{"formula": "alpha-Al2O3", "case": "substitutional silver on the aluminum site (Ag_Al), charge 0, spin 1, about C3 symmetry, nucleus: O with 3 Al at 1.82 to 1.95 Å and 1 Ag at 2.04 Å, 2.04 Å from the atom with the most spin, mean of 3 alike", "xc": "HSE06 hybrid DFT", "¹⁷O A-tensor eigenvalue of smallest magnitude [MHz]": -13.6, "intermediate-magnitude principal value of the ¹⁷O hyperfine tensor [MHz]": -13.7, "largest-magnitude principal value of the ¹⁷O hyperfine tensor [MHz]": -62.1, "core spin-polarisation contribution to A_iso(¹⁷O) [MHz]": 12.9}
{"formula": "monoclinic HfO2", "sg": "P2_1/c, monoclinic", "case": "silicon–lithium defect pair (Si_Hf–Li_i), charge 0, spin 1/2, about C1 symmetry, nucleus: O with 1 Si at 1.67 Å and 2 Hf at 2.14 to 2.15 Å, 1.67 Å from the atom with the most spin", "xc": "HSE06 hybrid DFT", "remark": "this charge is never the stable one", "¹⁷O A-tensor eigenvalue of smallest magnitude [MHz]": -19.2, "intermediate-magnitude principal value of the ¹⁷O hyperfine tensor [MHz]": -19.7, "largest-magnitude principal value of the ¹⁷O hyperfine tensor [MHz]": -45.7, "core spin-polarisation contribution to A_iso(¹⁷O) [MHz]": 6.53}
{"formula": "monoclinic ZrO2", "sg": "P2_1/c, monoclinic", "case": "substitutional tungsten on the zirconium site (W_Zr), charge -1, spin 3/2, about C1 symmetry, nucleus: O with 3 Zr at 2.14 to 2.25 Å and 1 W at 2.15 Å, 2.15 Å from the atom with the most spin", "xc": "HSE06 hybrid DFT", "¹⁷O A-tensor eigenvalue of smallest magnitude [MHz]": -0.06, "intermediate-magnitude principal value of the ¹⁷O hyperfine tensor [MHz]": 0.34, "largest-magnitude principal value of the ¹⁷O hyperfine tensor [MHz]": 3.91, "core spin-polarisation contribution to A_iso(¹⁷O) [MHz]": 0.89}